AM05 predicts that Mn₃V₂PtC₂ (Cm) (remark: doubtful: it includes the strain energy of another functional's geometry) has an energy of mixing ΔE_mix (reference states: V₅PtC₂ and Mn₅PtC₂, both in space group Immm) of -78.17 meV atom⁻¹.
HSE06 hybrid DFT predicts that MnV₄PtC₂ (Immm) (remark: doubtful: the cell and its end members may not have kept one structure) has an energy of mixing ΔE_mix (reference states: V₅PtC₂ and Mn₅PtC₂, both in space group Immm) of 74.53 meV atom⁻¹.